Crystal; Symmetry; System; Method; Remark; Result
BeZn₄S₃Te₂; R3m, No. 160; silver on the zinc site (AgZn) (site 3 of 4), 25% Ag; r2SCANh; doubtful: a missing or small moment may come from starting with too little spin, or none; "total spin magnetic moment of the cell 0.000 μ_B; maximum spin magnetic moment on a single atom 0.000 μ_B"
LaPdGa₄; Cmcm, No. 63; (110)-oriented surface, 8.3 Å film; DFT-PBEsol; -; "average nearest-neighbor distance 2.627 Å; height difference between the highest and lowest nuclei in the film 7.167 Å; closest atom–atom distance 2.460 Å"
FeCoAl2; P4/mmm; Pt substituting for Co, 1 in 8; DFT-PBEsol; -; "electronic DOS in a window of about ±0.4 eV centered on the Fermi energy 0.755 states/eV per atom; degree of spin polarisation around EF -30.11 %; total spin magnetic moment of the cell 2.943 μ_B; maximum spin magnetic moment on a single atom 0.438 μ_B"
Mo₅Ag₂; I4/mmm, No. 139; zinc on the silver site (ZnAg), 10% Zn; rMS-RPBEl; doubtful: the cells may differ in a second way, such as a distortion that only some of them made, so their differences needn't come from the stated change; electronic DOS in a window of about ±0.4 eV centered on the Fermi energy 0.734 states/eV per atom
CaCdPH; P6₃mc, No. 186; neutral hydrogen vacancy (VH), 32-atom cell, from the pure elements; PET-OMat-S (machine-learned potential); -; E_f 0.65 eV
Ti₃Co₂Au₃; P6̄2m, No. 189; cadmium on the gold site (CdAu), 1 in 9; MACE-MPA-0 (machine-learned potential); -; ΔE_sub 0.55 eV
Zr2Si; I4/mcm; Ir substituting for Zr, 1 in 16; r2SCAN+rVV10; -; ΔE_sub 0.83 eV
RbSnCl₂I; P1̄, No. 2; (110)-oriented surface, 18.4 Å film; DFT-PBEsol; -; calculated VBM–CBM gap 2.52 eV
ZrTa₂N₄; Cmcm, No. 63; arsenic on the nitrogen site (AsN) (next to 4 Ta), 4.17% As; r2SCAN+D3(BJ); doubtful: the cells may differ in a second way, such as a distortion that only some of them made, so their differences needn't come from the stated change; electronic DOS in a window of about ±0.4 eV centered on the Fermi energy 0.220 states/eV per atom
Ge₆S₃SeTe₂; P1, No. 1; antimony on the tellurium site (SbTe) (site 1 of 2), 1 in 4; DFT-PBEsol; -; "lattice parameter a 3.900 Å; b-axis length 7.133 Å; lattice parameter c 10.32 Å; average of the 6 shortest interatomic distances from the doping site 2.833 Å; volume change per atom -1.724 %"
Zr5Te4; I4/m; N substituting for Te, 1 in 12; DFT-r2SCAN; -; ΔE_sub 0.58 eV
Nb₅Mo; P4/mmm, No. 123; (110)-oriented surface, 6.9 Å film; DFT-r2SCAN; -; electronic DOS in a window of about ±0.2 eV centered on the Fermi energy 1.042 states/eV per atom
La2Ni3RhGe4; C222; Al substituting for Ge (site 1 of 3), 1 in 12; DFT-r2SCAN; -; "lattice parameter a 5.887 Å; b-axis length 5.932 Å; lattice parameter c 9.966 Å; average of the 4 shortest interatomic distances from the doping site 2.451 Å; volume change per atom -0.002 %"
Ta₃VN₄; P6̄m2, No. 187; -; DFT-r2SCAN; -; "lattice parameter a 2.899 Å; lattice parameter c 11.28 Å"
K2CuVSe4; Fddd; -; DFT-r2SCAN; -; calculated minimum direct band gap 1.381 eV
BaBi3; Pm-3m; (311) surface, 9.1 Å film; DFT-HSE06; -; electron work function 3.22 eV